At the r2SCAN on r2SCAN+rVV10 geometries level, a surface Cu atom (bonded to 9 Cu, and to Br and Ti of the adsorbate; 0.1 Å above the adsorbate-free surface's top heavy atom; one of 2 alike) beside intact adsorbed TiBr4 on bare (111)-oriented copper surface (coverage 1.14 per nm²) shows a Bader atomic charge q(Cu) in the electronic ground state of 0.09 e and a QTAIM charge of Cu in the presence of the core hole, including the hole's charge of 0.60 e.